DFT results

Ca2Au3Si in R-3m | HSE06 | computed band gap: 0.0 eV
Sc₂GeSe in R3̄m | AM05 | computed band gap: 0.0 eV
ordered RbKAgAs₀.₅P₀.₅ in Pm | HSE06 | computed band gap: 1.8 eV
MgIn₂Cl₄ in C2/m | optPBE-vdW | computed band gap: 2.7 eV
BrCl in Cmcm, -0.5% biaxial strain in the (100) plane | PBEsol+D4 (remark: doubtful: it relaxed to a cell whose proportions differ from the given one's by over 8%) | computed band gap: 1.7 eV
Ga3AlP3N in Pmm2 | r2SCAN+SOC | computed band gap: 0.3 eV
Ti₄MoAl in P4/mmm, constrained to the V₄MoAl lattice | HISS | computed band gap: 0.0 eV
SnZr₃STe₇ in P3m1, (0001)-plane biaxial strain: -3.6%, cell clamped out of plane | M06-SX | computed band gap: 0.0 eV